DFT results

Co5PtNi2 [I4/mmm] by N12 -> magnetic moment 1.2 μB per atom
AuNiPd₄ [#123] by DFT-HSE06 (remark: doubtful) -> magnetic moment 0.3 μB per atom
InGd₃O [#115] by DFT-r2SCAN -> magnetic moment 0.0 μB per atom
NiMoO3 [R-3], -2% biaxial strain in the (0001) plane by DFT-PBEsol -> magnetic moment 0.2 μB per atom